Computed values

We ran PBE on orthorhombic TiFe<sub>2</sub>Sn<sub>3</sub>Bi (Pnma) and found that its formation energy from the elements is 0.07 eV/atom.
We ran PBE on tetragonal Sn<sub>3</sub>Ge<sub>2</sub> (P4/mbm) and found that its D<sub>calc</sub> is 6.726 g/cm3, its mean distance to the closest neighbouring atom is 3.040 angstrom, its a is 8.021 angstrom, its c-axis lattice parameter is 3.848 angstrom and its average distance from the Sn site to the atoms in its nearest-neighbour shell is 3.413 angstrom.
When CdMnAsCl (P-6m2) is calculated with LAK, the maximum site-projected spin moment is 4.513 Bohr magnetons.
When Co2PF (R-3m) is calculated with LDA, the formation energy from the elements is -0.65 eV/atom.
When CdZnTe2 (R3m) (-1.5% biaxial strain in the (0001) plane) is calculated with LDA, the lowest optical-branch frequency at the BZ center (negative for an imaginary mode) is 33.43 1/cm.
We ran PBEsol on orthorhombic In<sub>2</sub>AuGaP<sub>4</sub> (Pmm2) (under biaxial strain of +2.4% in the (100) plane) and found that its a is 3.952 angstrom, its b-axis length is 8.399 angstrom, its c-axis lattice parameter is 5.643 angstrom, its D<sub>calc</sub> is 5.498 g/cm3, its mean distance to the closest neighbouring atom is 2.427 angstrom and its shortest Ga nearest-neighbour distance is 2.392 angstrom.
When tetragonal Bi<sub>2</sub>OSBr<sub>2</sub> (P-4m2) is calculated with rev-vdW-DF2 (remark: doubtful), the hole conductivity effective mass (directional harmonic mean) is 0.738 m_e.
When Y3In2Al2GaN8 (Cm) is calculated with PBEsol, the mean atomic volume is 11.9 Å^3/atom.
When tetragonal Ga<sub>2</sub>AsBi (P-4m2) is calculated with HSE06, the computed energy gap is 0.00 eV.
We ran PBEsol on orthorhombic ScInAlGaN<sub>4</sub> (Imma) and found that its a is 6.137 angstrom, its b-axis length is 6.225 angstrom, its c-axis lattice parameter is 8.678 angstrom, its D<sub>calc</sub> is 6.261 g/cm3, its mean distance to the closest neighbouring atom is 2.126 angstrom and its shortest In nearest-neighbour distance is 2.257 angstrom.
When tetragonal ZnCdAl (P4mm) ([110] axis strained uniaxially by -3%) is calculated with PBEsol, the a is 2.883 angstrom, the c-axis lattice parameter is 6.432 angstrom, the D<sub>calc</sub> is 6.366 g/cm3, the mean distance to the closest neighbouring atom is 2.663 angstrom, the shortest Zn nearest-neighbour distance is 2.661 angstrom and the mean transverse normal strain is 0.767 %.
We ran HSEsol on tetragonal CuCl (I4<sub>1</sub>/amd) and found that its computed energy gap is 2.66 eV. In experiments on CuCl (F-43m), the band gap is 3.3 eV (at the zone centre).
When rhombohedral AlBNAs (R3m) is calculated with PBEsol, the computed energy gap is 0.15 eV.
We ran HSE06@PBE on a 2D form of WMoO<sub>6</sub> (-1% in-plane uniaxial strain perpendicular to the shortest lattice vector) (remark: doubtful) and found that its EA is 7.21 eV.
We ran PBEsol on cubic TaMg (Pm-3m) (remark: doubtful) and found that its average v<sub>F</sub> is 3.331 10⁵ m/s.
When orthorhombic Ga<sub>2</sub>Al<sub>2</sub>PAs<sub>3</sub> (Amm2) is calculated with PBEsol, the formation energy from the elements is -0.40 eV/atom.